{"formula": "O vacancy in the interfacial region between Al2O3 and the As-terminated In0.5Ga0.5As(001) substrate", "case": "2.1 Å into the amorphous Al2O3 from interface 2, the lower As-terminated (001) face of In0.5Ga0.5As against Al2O3, at a site bonded to 3 Al", "xc": "r2SCAN meta-GGA", "remark": "one site in one model; shallow levels aren't counted", "stable charge state q for EF anywhere in the In0.5Ga0.5As band gap [e]": 0.00}